When the (001) surface of MgPt2Al in P21 (14.9 Å film) is calculated with r2SCAN, the mean distance to the nearest neighbour is 2.566 Å, the distance between the film's outermost nuclei is 13.60 Å and the shortest distance between two atoms is 2.460 Å.